Calculated properties

| compound | case | functional | remark | result |
|---|---|---|---|---|
| gaseous formic acid (HCOOH) | C atom (bonded to H and 2 O), isolated molecule | HSE06 ΔSCF on r²SCAN+rVV10 geometries | - | C 1s binding energy (referenced to the vacuum level, calibrated to one measured line) 295.91 eV; C 1s core-level shift with respect to C bound to 4 H atoms in gaseous CH4 5.07 eV |
| bare CoSi2(111) slab whose topmost trilayer is Si–Co–Si | C atom (bonded to 3 H and C; one of 2 alike) of intact adsorbed iPrOH, coverage = 0.91/nm2 | r²SCAN ΔSCF on r²SCAN+rVV10 geometries | its lab check passed, but had no case like this; the hole is probably overscreened in this small cell | C 1s binding energy (referenced to the Fermi level, calibrated to one measured line) 285.47 eV |
| bare TiN(100) surface | C atom (in C6H18N3Sn; bonded to 3 H and N; one of 6 alike) of reacted Sn(NMe2)4 (split into C6H18N3Sn (on Ti) and C2H6N (on Ti)), coverage = 0.86/nm2 | r²SCAN ΔSCF on r²SCAN+rVV10 geometries | its lab check passed, but had no case like this; other products may be lower; the hole is probably overscreened in this small cell | C 1s binding energy (referenced to the Fermi level, calibrated to one measured line) 286.21 eV |
| dried amorphous SiO2, with strained, exposed Si and 1.4 free OH per nm² | C atom (bonded to 2 H, C and Si) of intact adsorbed Si(nPr)(OMe)3, coverage 0.69 per nm² | HSE06 ΔSCF on r²SCAN+rVV10 geometries | its lab check passed, but had no case like this; one small patch, and a learned potential made the glass; the surface is metastable, as it has a lower form | C 1s XPS binding energy referred to the vacuum level of the surface before adsorption and calibrated to a single measured peak 290.77 eV |
| Co(0001) (clean surface) | C atom (in CH3Al; bonded to 3 H and Al) of reacted AlMe3 (split into CH3Al (on Co) and 2 × CH3 (on Co)), coverage = 1.19/nm2 | PBEsol ΔSCF on r²SCAN+rVV10 geometries | its lab check passed, but had no case like this; other products may be lower; the hole is probably overscreened in this small cell | C 1s binding energy (referenced to the Fermi level, calibrated to one measured line) 283.85 eV |
| Mo(110) (clean surface) | C atom (in C2H5S; bonded to 3 H and C) of the adsorbed product of the step EtSH → SEt* + H* (EtSH dissociates at a bond to H), coverage = 0.89/nm2 | r²SCAN ΔSCF on r²SCAN+rVV10 geometries | its lab check passed, but had no case like this; the product may have lower forms | C 1s binding energy (referenced to the Fermi level, calibrated to one measured line) 285.17 eV |
| Si(100)-(2×1), with one H on each dimer atom | C atom (in C4F5; bonded to 2 C, and to Si of the surface) of reacted hexafluorobutadiene (split into C4F5 (on Si) and F (on Si)), coverage 0.85 per nm² | r²SCAN ΔSCF on r²SCAN+rVV10 geometries | its lab check passed, but had no case like this; other products may be lower | C 1s XPS binding energy referred to the vacuum level of the surface before adsorption and calibrated to a single measured peak 289.48 eV |
| amorphous InGaZnO4 capped with amorphous Al2O3 | added C atom (bonded to 1 H at 1.09 Å and 3 O at 1.39 to 1.42 Å; 0.6 Å into the amorphous InGaZnO4 from the interface) at C on O's site with added H (charge +3; 0.3 Å into the amorphous InGaZnO4 from the interface) in a stack | PBEsol ΔSCF on HSE06 geometries | atoms' shifts narrowly missed their lab check; one small model of the interface; includes a wider rearrangement of the stack; atoms move off their sites; a lower structure may be missing | binding energy (BE) of carbon 1s electrons referred to the top of the valence band of amorphous InGaZnO4, calibrated using one measured line 287.71 eV |
| bare NiSi(010), in the setting Pnma, whose b is the shortest axis | C atom (in C8H13Pt; bonded to 3 C and Pt) of reacted Pt(MeCp)Me3 (split into C8H13Pt (on Si) and CH3 (on Si)), coverage 0.89 per nm² | r²SCAN ΔSCF on r²SCAN+rVV10 geometries | its lab check passed, but had no case like this; the thin slab distorts; the surface is metastable, as it has a lower form; other products may be lower; a charge-transfer final state, so the main line may lie higher | C 1s binding energy (referenced to the Fermi level, calibrated to one measured line) 285.11 eV |
| Ir(111) (clean surface) | C atom (bonded to 2 C and N, and to Ir of the surface) of intact adsorbed aniline, coverage = 0.98/nm2 | r²SCAN ΔSCF on r²SCAN+rVV10 geometries | its lab check passed, but had no case like this | C 1s binding energy (referenced to the Fermi level, calibrated to one measured line) 285.75 eV |
| monoclinic HfO2(-111) fluorinated to 18.3 F atoms/nm² | C atom (bonded to H and 2 C) of intact adsorbed hexafluoroacetylacetone (enol), coverage = 0.76/nm2 | HSE06 ΔSCF on r²SCAN+rVV10 geometries | its lab check passed, but had no case like this; the surface is metastable, as it has a lower form; a bond of the surface opens | C 1s XPS binding energy referred to the vacuum level of the surface before adsorption and calibrated to a single measured peak 291.83 eV |
| clean α-Al2O3(0001) | C atom (in CH3; bonded to 3 H, and to Al of the surface) of reacted SiMe3F (split into C2H6FSi (on Al and O) and CH3 (on Al)), coverage = 0.73/nm2 | HSE06 ΔSCF on r²SCAN+rVV10 geometries | its lab check passed, but had no case like this; other products may be lower | C 1s XPS binding energy referred to the vacuum level of the surface before adsorption and calibrated to a single measured peak 288.24 eV |
| hydroxylated bixbyite Y2O3(111), with 3.1 bridging OH per nm² | C atom (in C6H6N; bonded to H and 2 C; C-C 1.38 to 1.40 Å; one of 2 alike) of the adsorbed product of the step OH* + aniline → NHPh* + H2O, coverage 0.52 per nm² | r²SCAN ΔSCF on r²SCAN+rVV10 geometries | its lab check passed, but had no case like this; the product may have lower forms | C 1s XPS binding energy referred to the vacuum level of the surface before adsorption and calibrated to a single measured peak 288.95 eV |
| Ru(0001), with a quarter layer of O in hcp hollows (2×2) | C atom (in C8H10O2Ru; bonded to 2 H, C and Ru; one of 2 alike) of the adsorbed product of the step Ru(dmbd)(CO)3 → Ru(dmbd)(CO)2* + CO* (dmbd = 2,3-dimethylbutadiene), coverage 0.99 per nm² | PBEsol ΔSCF on r²SCAN+rVV10 geometries | its lab check passed, but had no case like this; the product may have lower forms | C 1s binding energy (referenced to the Fermi level, calibrated to one measured line) 283.60 eV |
| amorphous InGaZnO4 with a surface OH density of 6.9 nm⁻² | C atom (bonded to 3 H and N; one of 8 alike) of intact adsorbed Ti(NMe2)4, coverage = 0.86/nm2 | HSE06 ΔSCF on r²SCAN+rVV10 geometries | its lab check passed, but had no case like this; one small patch, and a learned potential made the glass; the surface is metastable, as it has a lower form | C 1s XPS binding energy referred to the vacuum level of the surface before adsorption and calibrated to a single measured peak 290.49 eV |
| bare RuAl(110) surface | C atom (bonded to 2 H, C and Al) of intact adsorbed AlEt3, coverage = 1.00/nm2 | RPBE ΔSCF on r²SCAN+rVV10 geometries | its lab check passed, but had no case like this | C 1s binding energy (referenced to the Fermi level, calibrated to one measured line) 283.47 eV |